K2CoCl2F4 (C2/m, #12) by HSE06 → calculated minimum direct band gap 2.68 eV